DFT results

compound; space group; system; functional; result
RuAgO4; C2/c; Mn substituting for Ru, 1 in 4; HSE06; density of states within about 0.4 eV of the Fermi energy 0.196 states/eV per atom
Cu2ZnSiS4; Pmn21; Ge substituting for Si, 1 in 4; r2SCAN; "a 7.338 Å; unit-cell edge length b 6.429 Å; lattice parameter c 6.129 Å; avg. dopant–NN distance (4 neighbors) 2.242 Å; per-atom volume change ΔV/V_0 0.875 %"
LaYMg6; P4/mmm; -; PBEsol; ΔH_f -0.10 eV atom⁻¹
Nb2VWC3; R3m; (11-20) surface, 7.7 Å film; r2SCAN; surface energy σ 2.99 J m⁻²